Crystal  Symmetry  Case  Theory  Remark  Result
Li3Ag2Sc3In2O10  P-3m1  (10-13) surface  r²SCAN  -  specific surface energy 1.06 J/m2
SrY2Sc2Si2S  P4/mmm  -  r²SCAN  the magnetic order is undecided  magnetization M 0.15 μB/atom
ordered Ba0.5Sr1.5TiO4  P4mm  -  HSE  -  volume per atom 13.9 Å^3/atom
ordered Mg0.5Zn0.5Te  I-42d  -  a search for surface states (r2SCAN+rVV10)  may differ on a face or cut of like energy  calculated combined extension of occupied and unoccupied surface states into the gap 0.00 eV; calculated band gap narrowing due to occupied surface states 0.00 eV; calculated band gap narrowing due to unoccupied surface states 0.00 eV
Co8Pt16BP3  P4/mmm  -  r²SCAN  -  calculated band-gap energy 0.00 eV
Ca2LaCd2Ge2O8(AsO4)  Ibca  -  r²SCAN  -  bulk modulus K 120 GPa
Cs6K2Au5Br3  P4/mmm  -  r2SCAN+rVV10  -  E_f -0.95 eV/atom
Cs2ThO3  C2/m  -  r2SCAN+rVV10  -  volume per atom 22.0 Å^3/atom
Ni2RuPt  P4/mmm  -  r²SCAN  -  bulk modulus K 225 GPa
CsRh2Al9  P6/mmm  H interstitial  r²SCAN  -  binding energy (BE) of one additional H atom 0.49 eV; relaxation volume Ω_rel of an interstitial hydrogen atom 4.1 Å3; change in total cell magnetisation on addition of one hydrogen atom 0.00 Bohr magnetons
Zn3Al2As4  P-42m  -  r2SCAN+rVV10  -  ρ_calc 4.81 g/cm3; cohesive energy E_c 3.08 eV/atom; N(E_F) 0.029 per eV per atom
Ba2YNbO6  Fm-3m  ion: H, by: interstitial, directions: 3  a search for hops corrected in HSE06 (with a learned potential, which alone relaxed some or all structures)  here with no correction for the supercell's size  E_m (H_i, 3D, HSE06) 0.60 eV
Cs2K5SbTe2  I4/mmm  -  HSE06+D3  -  calculated band-gap energy 1.69 eV
Sr2HfZrO6  P21/c  -  r²SCAN  -  bulk modulus K 163 GPa
Sr4As2Se  I-42d  -  HSE  -  calculated minimum vertical gap between the valence and conduction bands 2.14 eV; calculated band gap with SOC 2.05 eV
Sr2FeCrO5  Pmc21  -  r2SCAN+U  -  magnetization M 0.00 μB/atom